DFT results

Compound; Symmetry; Case; Method; Remark; Result
amorphous In-Zn oxide (In:Zn = 1:5); -; "O atom (bonded to 4 Zn; 3.00 Å from the defect) (the lower in coupling of 2 such) at interstitial H (charge -1; as a hydroxyl; nearest metals Zn at 2.3 Å, Zn at 2.3 Å, In at 2.5 Å, Zn at 2.6 Å and Zn at 2.6 Å)"; DFT-r2SCAN; "such values missed their lab check; a learned potential made the glass; it may ionize in a larger cell; metals trap two of the electrons, and in HSE06 such forms are almost never as stable as charge +1; includes a lasting rearrangement of the glass"; "nuclear quadrupole coupling constant C_Q of ¹⁷O 0.64 MHz; EFG asymmetry parameter η 0.88"
gas-phase electron-impact dissociative ionization e + HfOCl → HfCl⁺ + O + 2e; -; -; PBE0-D3(BJ)//ωB97X-D3(BJ); not checked against measurements; 0 K thermochemical limit for the reaction 14.45 eV
an isolated pair of neutral Rb and Nb atoms; -; lowest electronic state found, relative to the separate atoms; scalar-relativistic LDA; not checked against measurements; "E_int at R = 0.3 Å 9440.8 eV; E_int at R = 0.35 Å 6294.8 eV; E_int at R = 0.4 Å 4415.4 eV; E_int at R = 0.45 Å 3216.7 eV; E_int at R = 0.5 Å 2301.3 eV; E_int at R = 0.6 Å 1247.9 eV"
Ag5Sr; P6/mmm; single-crystalline, (11-20) top surface, in-plane current with I ⟂ [0001], specularity parameter p = 0 at all surfaces; r2SCAN + a Boltzmann size-effect model; "not checked against measurements; its bulk resistivity comes from a calculation that missed its lab check"; "electrical resistivity as a 5 nm thin film at 295 K 25.9 μΩ cm; electrical resistivity as a 10 nm thin film at 295 K 18.3 μΩ cm; electrical resistivity as a 20 nm thin film at 295 K 14.0 μΩ cm"
the reaction Rh(C2H4)2(Cp)* + O* → Rh(cyclo[CCHCHCHCH])(C2H4)2* + OH* on Rh(211); -; -; RPBE//rev-vdW-DF2; this method puts whole depositions too far uphill; reaction energy with each species adsorbed separately -1.57 eV
zinc-blende GeSi; -; ruthenium at the germanium position, using elemental reference phases for the atomic chemical potentials; rev-vdW-DF2 with HSE06 band edges; not checked against measurements; "formation energy for E_F in the middle of the band gap 0.78 eV; lowest-formation-energy charge state at midgap 0.00 e"
wurtzite BeO; P63mc; vacancy of Be, charge -2; DFT-r2SCAN; -; "mean QTAIM charge q(O) of 4 atoms 1.8 Å from the centre of the defect -1.69 e; mean QTAIM charge q(Be) of 11 atoms 2.6 Å from the centre of the defect 1.72 e; Bader charge on a single Be atom at 2.7 Å from the defect centre 1.72 e"
reaction HfO(OH)2(g) + e⁻ → HfO(OH)⁺(g) + OH⁻(g) + e⁻; -; -; CCSD(T)//ωB97X-D3(BJ); not checked against measurements; 0 K thermochemical limit for the reaction 10.63 eV